DFT results

HSE06+D3(BJ) gives monoclinic Ni2CuS6 (C2/m) a volume of 15.7 Å³ per atom.
HSE gives a neutral vanadium antisite on the Ir site in cubic V6IrAl (Pm-3) (cell size N_atoms = 32) a density of states within about 0.4 eV of the Fermi level of 0.633 states/eV per atom.
r²SCAN-L predicts that Pt replacing Ni (PtNi) (site 1 of 2) in orthorhombic Ni2Si (Pnma) (substitution level 1/16) (remark: doubtful: it includes the strain energy of another functional's geometry) has a substitution energy of 0.14 eV.
v2-sregTM predicts that Zr2Ag3 (I4/mmm) has a density of states within about 0.2 eV of the Fermi level of 0.467 states/eV per atom.
r²SCAN gives a neutral Cs vacancy in CsTlBr2 (R-3m) (28-atom cell, from the pure elements) a defect formation energy of 4.59 eV.
SCAN+rVV10 gives L12 Ni3Ga a net moment of 0.24 μB per atom. In experiments on Ni3Ga (Pm-3m), the saturation moment per atom is 0.122 μB (doped with 1 at.% Fe; printed per Fe atom, magnetization).
r²SCAN+rVV10 gives a neutral Co interstitial in NbCo2Te3 (P21/m) (24-atom cell) a largest shift of a host atom of 0.107 Å.
GGA-PBEsol predicts that a neutral vacancy on the Mn sublattice (VMn) (site 2 of 5) in trigonal TaMn3 (P3m1) (cell size N_atoms = 36) (remark: not the ground state) has a density of states within about 0.4 eV of the Fermi level of 1.291 states/eV per atom, a spin polarisation near the Fermi level of -2.00 %, a net spin moment of the cell of 10.37 μB and a largest spin moment on one atom of 2.866 μB.
HISS predicts that P replacing S (PS) (site 2 of 5) in a sheet of ZrSn4S10 (substitution level 1/20) has a calculated widest gap near the Fermi level of 1.369 eV, a calculated gap between filled and empty levels of 1.369 eV, a net spin moment of the cell of 1 μB and a largest spin moment on one atom of 0.522 μB.
PBEsol+SOC gives As replacing Al (AsAl) in normal spinel NiAl2O4 (25% As substitution) a density of states within about 0.4 eV of the Fermi level of 0.426 states/eV per atom, a net spin moment of the cell of 3.948 μB, a largest spin moment on one atom of 1.480 μB and a largest orbital moment on one atom, in size of 0.199 μB.
MACE-MPA-0+D3(BJ) (machine-learned potential) gives monoclinic ordered BeSiAs1.5P0.5 (C2) a shear modulus (Hill average) of 48.00 GPa, a Young's modulus (Hill average) of 122.9 GPa, a highest zone-centre vibration of the computed cell of 581.5 cm⁻¹, an energy of mixing from BeSiP2 and BeSiAs2 in the I-42d structure of -0.106 meV/atom, a Poisson's ratio (Hill average) of 0.280 and a longitudinal speed of sound in a polycrystal of 6.424 km/s.
r²SCAN gives Cl substituting for Te (site 3 of 8) in MgCd7Te8 (Cm) (1 in 24) a lattice constant a of 8.028 Å, a lattice constant b of 4.634 Å, a lattice constant c of 30.30 Å, a mean distance from the doped site to its 4 nearest neighbours of 2.837 Å and a change in volume per atom of 0.066 %.